The Tc_{Ru} defect (site 1 of 3) in high-temperature Ru₂Ge₃ (1 in 16) was studied in r2SCAN meta-GGA, where its substitution energy E_sub equals 1.0 eV.

Within r2SCAN meta-GGA, a neutral Sr vacancy (site 1 of 2) in SrPdTe (P-6m2) (36-atom cell) is found to have a mean radial displacement of the defect's first coordination shell (positive outward) of 0.013 Å and a maximum host-atom displacement of 0.079 Å.